Computed values

cubic PTO | HSE06 hybrid DFT | calculated least direct gap 2.74 eV
CsSb (space group P3121) | HSEsol | calculated least direct gap 1.62 eV | density 4.37 g/cm³ | energy above competing phases 54 meV/atom; vs experimental value: CsSb (P212121): band gap 0.8 eV, density 4.58 g/cm³ (X-ray)
monoclinic Na<sub>3</sub>Fe<sub>2</sub>O<sub>2</sub>S<sub>2</sub> (space group C2/c) | r2SCAN meta-GGA | calculated least direct gap 1.58 eV
rhombohedral CdTeF<sub>6</sub> (space group R-3) | HSE06 hybrid DFT | calculated least direct gap 5.02 eV